We ran ωB97M-V/SMD//B3LYP-D4 on the first transition state in the aqueous cleavage of the Si-C bond of SiF3-CH(SiH3)2 (a cluster model of SiC or SiCO) by HF2⁻ (3 further explicit waters, etchant at 1 mol/L, associative path; at this point: Si-F forms) and found that its Si–C(leaving group) Wiberg bond index is 0.80, its IAO-derived charge of the silicon center is 1.97 e, its intrinsic atomic orbital (IAO) charge of the departing carbon is -1.31 e and its Wiberg bond order (WBO) of the forming silicon–fluorine bond is 0.15.
We ran ωB97M-V/SMD//B3LYP-D4 on the transition state in the aqueous cleavage of the Si-C bond of Si(OH)2F-CH3 (a cluster model of a low-k organosilicate) by water (3 further explicit waters, in pure water, direct path with no adduct; at this point: Si-O forms, Si-C breaks and 3 H transfers) and found that its Si–C(leaving group) Wiberg bond index is 0.43, its IAO-derived charge of the silicon center is 1.89 e, its intrinsic atomic orbital (IAO) charge of the departing carbon is -0.89 e and its Wiberg bond order (WBO) of the forming silicon–oxygen bond is 0.59.
When the first transition state in the aqueous cleavage of the Si-C bond of Si(OH)2F-CH2SiH3 (a cluster model of SiC or SiCO) by acid hydrolysis with H3O⁺ (3 further explicit waters, etchant at 1 mol/L, direct path with no adduct; at this point: H transfer) is calculated with ωB97M-V/SMD//B3LYP-D4, the Si–C(leaving group) Wiberg bond index is 0.55, the IAO-derived charge of the silicon center is 1.98 e and the intrinsic atomic orbital (IAO) charge of the departing carbon is -1.13 e.
When the intermediate in the aqueous cleavage of the Si-C bond of Si(OH)3-CH3 (a cluster model of a low-k organosilicate) by two HF (3 further explicit waters, etchant at 1 mol/L, its parts already together, associative path; at this point: adduct) is calculated with ωB97M-V/SMD//B3LYP-D4, the Si–C(leaving group) Wiberg bond index is 0.79, the IAO-derived charge of the silicon center is 1.82 e, the intrinsic atomic orbital (IAO) charge of the departing carbon is -0.92 e and the Wiberg bond order of the new Si–F bond is 0.45.
We ran ωB97M-V/SMD//B3LYP-D4 on the first transition state in the aqueous cleavage of the Si-C bond of Si(OH)3-CH2NH2 (a cluster model of a low-k film, as made or after a plasma) by F⁻ (3 further explicit waters, etchant at 1 mol/L, associative path; at this point: Si-F forms) and found that its Si–C(leaving group) Wiberg bond index is 0.64, its IAO-derived charge of the silicon center is 1.77 e, its intrinsic atomic orbital (IAO) charge of the departing carbon is -0.58 e and its Wiberg bond order (WBO) of the forming silicon–fluorine bond is 0.27.
When the second transition state in the aqueous cleavage of the Si-C bond of Si(OSiH3)2(OH)-CH3 (a cluster model of a low-k organosilicate) by OH⁻ (3 further explicit waters, etchant at 1 mol/L, associative path; at this point: Si-C breaks and H transfer) is calculated with ωB97M-V/SMD//B3LYP-D4, the Si–C(leaving group) Wiberg bond index is 0.20, the IAO-derived charge of the silicon center is 1.87 e and the intrinsic atomic orbital (IAO) charge of the departing carbon is -1.04 e.
We ran ωB97M-V/SMD//B3LYP-D4 on the intermediate in the aqueous cleavage of the Si-C bond of SiF3-CH2SiH3 (a cluster model of SiC or SiCO) by acid hydrolysis with H3O⁺ (3 further explicit waters, etchant at 1 mol/L, associative path; at this point: adduct) and found that its Si–C(leaving group) Wiberg bond index is 0.78, its IAO-derived charge of the silicon center is 1.95 e, its intrinsic atomic orbital (IAO) charge of the departing carbon is -1.14 e and its Wiberg bond order of the new Si–O bond is 0.35.
When the first transition state in the aqueous cleavage of the Si-C bond of Si(OH)3-CH2SiH3 (a cluster model of SiC or SiCO) by HF2⁻ (2 further explicit waters, etchant at 1 mol/L, associative path; at this point: Si-F forms) is calculated with ωB97M-V/SMD//B3LYP-D4, the Si–C(leaving group) Wiberg bond index is 0.76, the IAO-derived charge of the silicon center is 1.82 e, the intrinsic atomic orbital (IAO) charge of the departing carbon is -1.12 e and the Wiberg bond order (WBO) of the forming silicon–fluorine bond is 0.19.
When the first transition state in the aqueous cleavage of the Si-C bond of SiF3-CH3 (a cluster model of a low-k organosilicate) by acid hydrolysis with H3O⁺ (6 further explicit waters, etchant at 1 mol/L, associative path; at this point: Si-O forms and H transfer) is calculated with ωB97M-V/SMD//B3LYP-D4, the Si–C(leaving group) Wiberg bond index is 0.81, the IAO-derived charge of the silicon center is 1.93 e, the intrinsic atomic orbital (IAO) charge of the departing carbon is -0.94 e and the Wiberg bond order (WBO) of the forming silicon–oxygen bond is 0.39.
When the second transition state in the aqueous cleavage of the Si-C bond of Si(OH)3-CH2SiH3 (a cluster model of SiC or SiCO) by OH⁻ (no further explicit waters, etchant at 1 mol/L, associative path; at this point: Si-C breaks and H transfer) is calculated with ωB97M-V/SMD//B3LYP-D4, the Si–C(leaving group) Wiberg bond index is 0.15, the IAO-derived charge of the silicon center is 1.90 e and the intrinsic atomic orbital (IAO) charge of the departing carbon is -1.24 e.
We ran ωB97M-V/SMD//B3LYP-D4 on the first transition state in the aqueous cleavage of the Si-C bond of Si(OSiH3)3-CH3 (a cluster model of a low-k organosilicate) by water (helped by NH3) (3 further explicit waters, etchant at 1 mol/L, associative path; at this point: Si-O forms and H transfer) and found that its Si–C(leaving group) Wiberg bond index is 0.80, its IAO-derived charge of the silicon center is 1.76 e, its intrinsic atomic orbital (IAO) charge of the departing carbon is -0.90 e and its Wiberg bond order (WBO) of the forming silicon–oxygen bond is 0.39.
We ran ωB97M-V/SMD//B3LYP-D4 on the intermediate in the aqueous cleavage of the Si-C bond of Si(OH)3-C≡CH (a cluster model of a low-k film, as made or after a plasma) by acid hydrolysis with H3O⁺ (3 further explicit waters, etchant at 1 mol/L, associative path; at this point: adduct) and found that its Si–C(leaving group) Wiberg bond index is 0.69, its IAO-derived charge of the silicon center is 1.78 e and its intrinsic atomic orbital (IAO) charge of the departing carbon is -0.47 e.
We ran ωB97M-V/SMD//B3LYP-D4 on the intermediate in the aqueous cleavage of the Si-C bond of Si(OH)2-CH2 in the ring Si(OH)2CH2(SiH2CH2)2 (a cluster model of SiC or SiCO) by F⁻ (3 further explicit waters, etchant at 1 mol/L, associative path; at this point: adduct) and found that its Si–C(leaving group) Wiberg bond index is 0.76, its IAO-derived charge of the silicon center is 1.69 e, its intrinsic atomic orbital (IAO) charge of the departing carbon is -1.10 e and its Wiberg bond order of the new Si–F bond is 0.37.
We ran ωB97M-V/SMD//B3LYP-D4 on the second transition state in the aqueous cleavage of the Si-C bond of Si(OH)3-CH2Cl (a cluster model of a low-k film, as made or after a plasma) by HF2⁻ (3 further explicit waters, etchant at 1 mol/L, associative path; at this point: Si-C breaks and 3 H transfers) and found that its Si–C(leaving group) Wiberg bond index is 0.16, its IAO-derived charge of the silicon center is 1.94 e and its intrinsic atomic orbital (IAO) charge of the departing carbon is -0.78 e.
When the intermediate in the aqueous cleavage of the Si-C bond of SiF3-CH3 (a cluster model of a low-k organosilicate) by HF (1 further explicit water, etchant at 1 mol/L, associative path; at this point: adduct) is calculated with ωB97M-V/SMD//B3LYP-D4, the Si–C(leaving group) Wiberg bond index is 0.80, the IAO-derived charge of the silicon center is 1.96 e and the intrinsic atomic orbital (IAO) charge of the departing carbon is -0.94 e.
When the first transition state in the aqueous cleavage of the Si-C bond of SiF3-CH3 (a cluster model of a low-k organosilicate) by HF (3 further explicit waters, etchant at 1 mol/L, associative path; at this point: Si-F forms and 2 H transfers) is calculated with ωB97M-V/SMD//B3LYP-D4, the Si–C(leaving group) Wiberg bond index is 0.84, the IAO-derived charge of the silicon center is 1.98 e, the intrinsic atomic orbital (IAO) charge of the departing carbon is -0.94 e and the Wiberg bond order (WBO) of the forming silicon–fluorine bond is 0.17.